Calculated properties

Compound  Space group  System  Theory  Remark  net magnetic moment μ [μB per atom]
Fe8PtNi  P3m1  -  rMS-RPBEl  -  2.34
CrSe2  -  sheet  HSE06  not the ground state  0.78
Pt4NiCu5  P4/mmm  -1% biaxial strain in the (001) plane  r2SCAN  -  0.07
MgVN2  P63/mmc  on the lattice of MgMoN2  AM05  -  0.16
Ti2Co3Al  P4/mmm  -  LDA  -  0.00
CsCl-type UBi  -  -  PBEsol  -  1.45
Rb3RhO4  I4/mmm  -3% uniaxial strain along [100], other dimensions held  HSE06  -  0.25
UNi2P2  I4/mmm  -  PBEsol  -  0.33